We ran PBE on Na2SnTeO6 (R3) and found that its net magnetic moment μ is 0.00 μ_B/atom.
We ran HSE06 on Pm4N2Se3 (C2/m) (remark: 4f levels left out) and found that its calculated electronic band gap is 1.98 eV.
We ran HSE06 on Li5Fe6P6 (Cmm2) and found that its calculated electronic band gap is 0.00 eV.
When Rb2KAlF6 (Fm-3m) is calculated with r2SCAN, the calculated electronic band gap is 7.63 eV.
When HfCl (R-3m) is calculated with PBE, the mean atomic volume is 24.9 Å³ per atom.
When RbKMnCl5 (P4/mmm) is calculated with r2SCAN+U, the max. atomic moment is 3.77 Bohr magnetons, the magnetisation μ_0M is 0.00 T and the energy advantage of parallel spin alignment over the best alternative arrangement is -58 meV per magnetic atom.
We ran r2SCAN+U on LiFeSi2O6 (P21/c) and found that its ρ is 3.43 g/cm^3 and its energy relative to the most stable decomposition products is -5 meV atom⁻¹.
When LaMnGeF (P4/nmm) is calculated with r2SCAN+rVV10, the ΔH_f is -2.00 eV per atom.